Relaxed structures from a DFT study of an O vacancy near the interface of amorphous ZrO2 on amorphous Al2O3

They can include metastable forms and reference structures, such as a clean host or a free molecule. Learned potentials proposed many of the starting structures, and made any amorphous part.

A reaction's end (Al52O157Zr40), relaxed in HSE06:
249
Lattice="11 0 0 0 11 0 0 0 23.5601" pbc="T T T"
O 0.712 4.499 0.149
Al 3.289 7.122 0.072
Zr 0.031 6.544 0.165
Zr 4.617 2.23 0.435
Zr 1.108 9.453 0.388
O 9.612 3.078 0.511
O 3.738 5.395 0.54
O 7.151 7.262 0.469
O 2.297 0.139 0.582
Zr 8.115 1.816 0.806
Zr 4.472 9.969 1.031
O 10.102 8.262 1.074
Zr 8.065 8.894 1.053
O 1.67 7.551 1.238
O 4.382 7.744 1.415
O 8.553 10.959 1.421
O 7.429 4.972 1.546
O 0.857 1.931 1.675
O 6.306 9.774 1.723
Zr 5.33 5.74 1.901
O 4.361 1.05 1.998
O 4.994 3.648 2.014
O 10.222 5.829 2.096
Zr 0.02 3.796 2.172
O 0.755 9.801 2.379
O 6.974 1.661 2.613
O 3.321 9.85 2.681
Zr 2.06 0.565 2.765
O 1.593 4.311 3.127
Zr 10.665 8.03 3.088
O 8.49 8.96 3.121
Zr 3.001 7.9 3.22
Zr 8.308 5.349 3.314
Zr 7.411 10.788 3.341
O 3.93 6.097 3.36
O 6.668 6.667 3.358
O 9.479 3.57 3.538
Zr 5.146 2.379 3.621
O 1.289 7.058 3.854
O 3.26 1.59 4.104
O 8.953 0.655 4.341
O 7.003 4.023 4.25
O 9.398 6.924 4.385
O 0.952 0.718 4.468
O 6.112 9.67 4.508
Zr 2.665 5.004 4.644
O 4.421 3.92 4.708
Zr 7.443 7.983 4.868
Zr 8.332 2.532 5.038
O 10.942 8.949 4.956
O 3.525 8.356 5.088
O 6.402 1.598 5.207
Zr 10.405 10.801 5.552
O 1.821 3.416 5.675
O 8.581 9.429 5.789
O 7.41 6.163 5.882
Zr 2.303 1.416 5.969
Zr 5.841 4.772 6.016
Zr 10.844 7.162 6.123
Zr 4.769 9.494 6.113
O 1.558 5.95 6.161
O 4.122 0.47 6.295
O 10.027 1.985 6.283
O 10.168 5.188 6.321
O 4.118 5.882 6.461
O 7.735 3.551 6.691
O 1.276 10.872 6.784
O 4.877 3.283 7.211
Zr 0.719 4.141 7.221
Zr 5.715 1.43 7.421
O 1.106 8.117 7.457
O 7.77 0.857 7.615
Zr 8.473 5.295 7.577
Zr 7.817 9.77 7.607
O 9.927 10.514 7.604
Zr 2.864 6.906 7.675
O 9.453 7.273 7.736
O 1.568 2.334 7.919
O 3.794 8.718 7.942
O 5.82 10.326 7.86
O 6.412 5.289 8.033
Zr 9.566 1.64 8.256
O 10.018 3.745 8.45
O 1.551 5.451 8.541
Zr 0.74 9.886 8.474
O 3.989 0.986 8.883
Zr 5.092 4.213 9.052
O 6.153 2.41 9.224
O 4.082 6.054 9.45
O 0.018 0.756 9.53
O 8.367 9.245 9.486
Zr 4.322 10.031 9.523
O 8.599 5.588 9.603
Zr 2.27 1.775 9.774
O 3.209 3.637 9.794
O 2.205 10.415 9.803
Zr 9.483 7.443 9.943
O 8.952 2.177 10.128
O 0.062 8.73 10.059
O 5.775 8.503 10.166
O 2.289 7.41 10.301
Zr 2.139 5.343 10.485
Zr 9.617 4.059 10.63
O 5.856 10.954 10.641
O 0.82 3.754 10.659
Zr 5.634 1.883 11.11
O 5.607 4.033 11.082
O 10.649 6.082 11.112
Zr 4.478 7.278 11.088
Zr 7.285 9.612 11.194
O 3.725 1.586 11.449
O 3.676 9.123 11.44
Zr 10.204 0.86 11.468
O 8.462 7.868 11.617
Zr 1.572 8.951 11.575
O 1.309 1.455 11.739
O 8.239 0.324 11.926
O 8.26 4.464 12.149
O 3.256 5.924 12.204
O 6.18 6.567 12.197
O 10.19 2.731 12.263
Al 6.539 4.836 12.276
O 10.974 10.124 12.297
Al 0.894 3.183 12.37
Al 2.749 1.226 12.91
O 6.483 2.094 12.933
Al 10.789 6.285 12.883
O 1.147 7.466 13.024
Al 7.557 7.352 13.124
O 0.691 4.787 13.227
O 6.954 9.103 13.161
O 2.123 10.48 13.404
Al 8.12 1.334 13.512
O 2.218 2.893 13.55
O 9.118 6.32 13.695
O 4.252 0.651 13.833
O 9.829 0.751 13.848
Al 2.763 6.592 13.812
O 6.631 4.638 14.039
Al 8.416 4.559 14.13
O 3.563 8.195 14.141
Al 0.328 10.681 14.064
Al 5.634 1.532 14.409
O 8.65 2.825 14.447
Al 3.586 10.022 14.434
O 7.038 0.46 14.713
O 4.395 5.88 14.665
Al 1.522 4.073 14.848
Al 6.859 9.689 14.835
O 6.786 7.331 14.906
O 0.847 1.192 15.093
Al 10.217 2.119 15.091
Al 4.916 7.547 15.189
Al 5.416 4.631 15.301
O 1.959 5.817 15.253
O 5.188 9.5 15.437
O 10.813 9.639 15.397
O 5.231 2.836 15.546
O 10.825 3.826 15.495
O 8.229 9.176 15.828
O 8.425 5.209 15.971
O 3.053 10.78 15.956
Al 8.205 7.307 16.086
Al 2.183 1.322 16.229
O 2.383 3.175 16.174
O 9.977 7.079 16.388
O 9.611 1.216 16.494
Al 9.319 10.416 16.541
Al 10.228 5.178 16.612
Al 0.051 8.455 16.685
O 4.34 7.374 16.854
Al 2.232 6.232 16.994
O 5.846 4.885 17.06
Al 4.348 10.305 17.171
Al 5.488 2.426 17.316
O 1.618 7.907 17.34
O 5.268 0.756 17.406
O 7.233 2.848 17.533
Al 7.633 4.654 17.507
O 0.696 5.489 17.544
Al 8.487 1.648 17.747
O 7.36 7.157 17.677
O 10.349 9.699 17.814
O 8.016 10.966 17.816
O 2.453 1.529 17.938
Al 2.515 3.37 17.965
Al 5.622 7.634 18.002
O 9.561 4.361 18.11
O 3.173 5.172 18.067
O 5.551 9.36 18.2
O 2.975 10.057 18.393
O 4.381 3.163 18.577
Al 4.881 4.982 18.623
Al 2.126 8.645 18.876
Al 6.907 10.215 18.915
O 1.145 3.534 19.14
Al 0.124 5.036 19.224
O 7.596 5.107 19.249
O 9.098 2.048 19.32
Al 2.662 0.491 19.443
O 5.303 6.584 19.354
Al 10.678 10.368 19.424
Al 8.004 6.938 19.458
O 9.732 6.82 19.671
O 7.666 8.823 19.711
O 0.839 0.62 19.752
Al 8.788 3.824 19.772
O 0.663 8.968 19.836
O 1.115 6.22 20.171
O 3.029 7.909 20.17
O 6.679 0.407 20.28
Al 0.978 2.297 20.393
O 5.312 4.429 20.438
O 2.729 1.986 20.464
Al 3.95 3.205 20.571
Al 0.002 7.532 20.606
O 9.432 10.786 20.572
Al 8.234 1.274 20.714
O 10.234 4.207 20.739
O 3.727 10.619 20.756
O 7.797 3.031 21.045
Al 2.681 6.296 21.007
Al 5.698 6.072 21.162
O 7.253 6.942 21.179
O 2.961 4.512 21.346
Al 5.246 0.273 21.442
Al 7.234 8.679 21.418
Al 3.947 8.867 21.383
O 5.036 2.216 21.592
O 5.646 9.353 21.696
Al 6.342 3.453 21.836
O 4.306 6.942 21.931
O 0.436 2.397 22.104
O 0.047 8.04 22.312
Al 9.504 10.638 22.321
O 8.445 1.021 22.491
Al 10.332 3.841 22.554
O 6.358 5.061 22.576
O 8.385 9.303 22.601
O 1.938 6.334 22.659
O 9.409 5.487 22.937
O 3.109 8.921 23.047
Al 2.475 4.535 23.113
O 0.035 10.936 23.086
O 5.062 0.344 23.221
O 2.749 2.764 23.449
Al 1.251 1.526 23.501
O 6.548 2.691 23.502
Al 7.731 5.704 23.478
